DFT results

## alpha-quartz SiO2 [P3221], B on Si's site next to Ga on Si's site, charge -1, spin 1/2, about C1 symmetry, nucleus: B with 4 O at 1.43 to 1.53 Å, part of the defect, 1.53 Å from the atom with the most spin
DFT-HSE06 results
remark: in a test radical the isotropic part was over 25% off the all-electron value
a_iso(¹¹B): -16.9 MHz
axial part b of the boron-11 hyperfine tensor (where A∥ = a + 2b): 3.30 MHz

## bare a-InGaZnO4, Cl atom (in Cl2HSi; bonded to Si, and to Zn of the surface) of reacted SiHCl3 (split into Cl2HSi (on O and Zn) and Cl (on Ga)), 0.86 nm⁻² coverage
PBEsol ΔSCF on r²SCAN+rVV10 geometries results
remark: not checked against measurements; one small patch, and a learned potential made the glass; other products may be lower
Cl 2p3/2 core-level shift with respect to Si-bound Cl in gaseous SiHCl3: -0.42 eV